{"formula": "F6 Mn1 Pd1", "sg": "No. 148", "xc": "r²SCAN+U", "atomic volume [Å3/atom]": 12.6}
{"formula": "Fe1 O6 Sc3", "sg": "No. 38", "xc": "DFT (r2SCAN)", "atomic volume [Å3/atom]": 10.9}
{"formula": "B4 Ca2 Pt9", "sg": "No. 187", "xc": "DFT (r2SCAN)", "atomic volume [Å3/atom]": 15.5}
{"formula": "B1 Ga3 H16 Li4", "sg": "No. 8", "xc": "DFT (r2SCAN)", "atomic volume [Å3/atom]": 10.5}
{"formula": "F4 K1 Ti1", "sg": "No. 38", "xc": "r²SCAN+U", "atomic volume [Å3/atom]": 16.4}
{"formula": "Ba2 Mg17", "sg": "No. 166", "xc": "DFT (r2SCAN)", "atomic volume [Å3/atom]": 26.6}
{"formula": "Ru2MoSb", "sg": "I4/mmm", "case": "no spin", "xc": "DFT (r2SCAN)", "atomic volume [Å3/atom]": 15.5}
{"formula": "Ir9 Si1", "sg": "No. 83", "xc": "DFT (r2SCAN)", "atomic volume [Å3/atom]": 14.0}